First-principles data

Formula  Symmetry  System  Method  Result
SnSi<sub>4</sub>C<sub>5</sub>  No. 160  ε<sub>biax</sub> = -1.5% in the (10-10) plane  PBE+D3(BJ)  harmonic average of the effective mass of holes over crystal directions 0.607 mₑ
ScLiS<sub>2</sub>  No. 166  ε<sub>biax</sub> = -1% in the (0001) plane  GGA-PBEsol  V/N 17.0 Å3/atom
ScGaIn<sub>2</sub>N<sub>4</sub>  No. 156  -  MACE-MPA-0 (machine-learned potential)  formation enthalpy -0.48 eV/atom
GeSiO<sub>4</sub>  No. 82  ε<sub>biax</sub> = -2.4% in the (110) plane  r²SCAN  total energy per atom referenced to zero strain 4.827 meV atom⁻¹; direction-averaged in-plane stress σ<sub>ip</sub> (positive for tension) -1.835 GPa